We ran DFT (r2SCAN) on rhombohedral In5Ga2PSb6 [R3m, #160] (-2% biaxial strain parallel to (0001)) and found that its lattice strain Δd/d_0 of the (0001) planes is 1.109 %.
When Zr2IrRu3 [R-3m] (-0.75% biaxial strain in the (0001) plane) is calculated with DFT (r2SCAN), the lattice strain Δd/d_0 of the (0001) planes is 0.698 %.
When MgGeO3 [R3] (-2.4% biaxial strain in the (0001) plane) is calculated with hybrid DFT (HSE06), the lattice strain Δd/d_0 of the (0001) planes is 1.464 %.
We ran DFT (r2SCAN) on trigonal TaHf7N4 [P3m1, #156] (-0.8% biaxial strain parallel to (0001)) and found that its lattice strain Δd/d_0 of the (0001) planes is 0.447 %.
We ran DFT (r2SCAN) on rhombohedral Ta2Nb2VC5 [R3m, #160] (+1.5% biaxial strain parallel to (0001)) and found that its lattice strain Δd/d_0 of the (0001) planes is -1.084 %.
When hexagonal UFe3B2 [P6/mmm, #191] (+1.5% biaxial strain parallel to (0001)) is calculated with DFT (r2SCAN), the lattice strain Δd/d_0 of the (0001) planes is -0.879 %.
We ran hybrid DFT (HSE06) on rhombohedral ZnIn4P4Se [R3m, #160] (+0.8% biaxial strain parallel to (0001)) and found that its lattice strain Δd/d_0 of the (0001) planes is -0.441 %.
We ran DFT (r2SCAN) on trigonal KAg3CdC6N6 [P312, #149] (+1.5% biaxial strain parallel to (0001)) and found that its lattice strain Δd/d_0 of the (0001) planes is -0.895 %.
When hexagonal Ni3AuSn2 [P63/mmc, #194] (+1.5% biaxial strain parallel to (0001)) is calculated with DFT (r2SCAN), the lattice strain Δd/d_0 of the (0001) planes is -0.985 %.
When hexagonal Hf3Ti3CoSeS [P-6, #174] (+0.8% biaxial strain parallel to (0001)) is calculated with DFT (r2SCAN), the lattice strain Δd/d_0 of the (0001) planes is -0.644 %.
When rhombohedral CrP2Se6 [R3, #146] (+1.5% biaxial strain parallel to (0001)) is calculated with r2SCAN+rVV10, the lattice strain Δd/d_0 of the (0001) planes is -0.628 %.
When trigonal Pt5SSe8Te [P3m1, #156] (+1.5% biaxial strain parallel to (0001)) is calculated with r2SCAN+D3(BJ), the lattice strain Δd/d_0 of the (0001) planes is -3.604 %.